Calculated properties

When Ir on In's site in InAlP2 in P-4m2 is calculated with r2SCAN with HSE06 band edges (remark: a charge may not be stable), the upper limit of the stable charge-state range is 2 e and the minimum stable charge state is -2 e.
We ran r2SCAN+rVV10//rev-vdW-DF2 on SiH3SiH2SiH2* dissociation into SiH3SiH2* and SiH2* on the Co/Si-terminated CoSi2(110) surface (remark: the same calculation in rev-vdW-DF2 missed its lab check; a bond is so stretched that an adsorbate may be little more than its pieces; the barrier may be far too high, as the path may not begin at the reactant's lowest pose) and found that its activation energy from the adsorbed reactant is 0.90 eV.
When the solution-phase equilibrium [Y(C6H4O2)(H2O)6]⁺ ⇄ [Y(C6H4O2)(OH)(H2O)5] + H⁺ (solvent: water) (ligand, in any protonation state: catecholate) is calculated with r2SCAN-D4/SMD//B3LYP-D4 with 12 explicit outer waters (remark: the same calculation in ωB97M-V/SMD missed its lab check; the method's mean absolute error on like measurements is 2.6 log units), the acid dissociation constant (pKa) at 25 °C is 8.6.
We ran r2SCAN ΔSCF on r2SCAN+rVV10 geometries on a surface W atom (bonded to 10 W, and to Cl of the adsorbate; level with the adsorbate-free surface's top heavy atom; one of 7 alike) beside reacted NbCl5 (split into Cl2Nb (on W) and 3 × Cl (on W)) on adsorbate-free W(110) (surface coverage 0.88 nm⁻²) (remark: its lab check passed, but had no case like this; other products may be lower) and found that its binding energy of the W 4f7/2 photoemission line (zero at the Fermi level, calibrated using one measured line) is 31.26 eV, its W 4f7/2 CLS relative to the substrate component is -0.13 eV, its W 4f7/2 core-level shift excluding final-state screening, relative to the same line of the substrate is 0.02 eV and its final-state relaxation term in BE(W 4f7/2) − BE(substrate W 4f7/2) is -0.15 eV.
When the band of the skeletal bend at N bonded to two C, Ge and Hf (mixed with the Ge-N stretch of N bonded to two C, Ge and Hf; skeletal bend at Hf bonded to two Ge and three N; the 2nd highest in wavenumber of 3 such; 3 modes per cell) at the reacting site after the step Hf(NEtMe)4 → Hf(NEtMe)3* + NEtMe* on Ge(100)-p(2×2) (clean, buckled dimers) (A_cell = 1.3 nm²) is calculated with r2SCAN+rVV10 (remark: the product may have lower forms), the harmonic wavenumber of the lowest mode in the band is 452 1/cm, the max. harmonic freq. in the band is 492 1/cm, the vibrational wavenumber (harmonic, probing field normal to the surface) is 467 1/cm and the IR frequency in the harmonic approximation, with the E-field along the surface is 472 1/cm.
We ran DD-r2SCAN on Ca on Zr's site next to a vacancy of O in monoclinic ZrO2 in P21/c (in its lowest form at each charge) (remark: the supercell may bias an open shell's anisotropy; not checked against measurements) and found that its ∂E^f/∂ε_biax, (001) plane, tensile ε > 0, q = -1, EF = VBM is -89 meV/% and its formation energy strain slope, uniaxial tension ∥ [100], q = -1, EF − E_VBM = 0 is -85 meV/%.
When an O atom (bonded to 1 In and 2 Ga; 2.99 Å from the defect) at an O vacancy holding one H (charge +1; as H on metal; the missing O was bonded to 1 In, 1 Ga and 1 Zn; nearest metals Ga at 1.8 Å, Zn at 1.9 Å, In at 2.3 Å, Ga at 3.2 Å and Ga at 3.5 Å) in amorphous In-Ga-Zn oxide (In:Ga:Zn = 3:2:1) is calculated with LAK on r2SCAN geometries (remark: such values missed their lab check; a learned potential made the glass; the sign means little, as η is near 1), the C_Q(¹⁷O) is 4.09 MHz.
When the reaction Br(g) → Br(surface) on Br-covered Rh(111) at a coverage of 4.0 Br atoms/nm², starting from the clean surface (A = 0.75 nm² per surface cell) is calculated with RPBE//r2SCAN+rVV10 (remark: r2SCAN+rVV10 missed its lab check; r2SCAN+rVV10's magnetism here may be an artefact), the average ΔE of reaction over the coverage range from zero to the present coverage is -2.66 eV.
When an ordered alloy formed by replacing 1 out of every 8 N atoms with C in NTi in #225 (neutral Ti8N7C cell of symmetry Fm-3m, in tension along [100], other stresses relaxed) is calculated with RPBE, the true stress at 15% tensile strain is 26.2 GPa and the true stress at 17.5% tensile strain is 25.6 GPa.
When Mg at the Σ11 (332)[1-10] STGB in fcc Al (number of solute atoms per unit GB area = 0.89 nm⁻²) is calculated with RPBE (remark: the same calculation in r2SCAN missed its lab check), the energy change on moving the solute from its most stable bulk Al site to the most stable segregation site (negative if bound) is -0.23 eV.
We ran B3LYP-D4/C-PCM with 12 explicit outer waters on [Sn(HPO4)(OH)3(H2O)2]⁻(aq) (octahedral, singlet, ligand bound by 1 phosphoryl O, protonated at phosphoryl O; ligand, in any protonation state: phosphate) and found that its average Sn–O bond distance for coordinated phosphoryl groups is 2.063 angstrom, its Sn–O(H) bond length (avg.) is 2.039 angstrom, its average Sn–Ow bond distance is 2.195 angstrom, its count of donated hydrogen bonds to outer-sphere water is 5 and its hydrogen-bond number NHB (donor: outer waters, acceptor: solute) is 8.
We ran ωB97M-V//r2SCAN+rVV10 on the reaction Zr* + 4 F* + 3 Ga(NMe2)3(g) → Zr vacancy + ZrF(NMe2)3(g) + 3 GaF(NMe2)2(g) at a top Zr atom (originally bonded to 6 F) on a-ZrF4 (A = 1.39 nm² per surface cell) (remark: r2SCAN+rVV10 missed its lab check on which materials etch; one site of one small amorphous model) and found that its ΔE_rxn per atom removed (overall reaction) is 4.46 eV.